compound  symmetry  method  mean atomic volume [Å^3/atom]
trigonal TiBr$_2$  P-3m1  PBE+D3(BJ)  23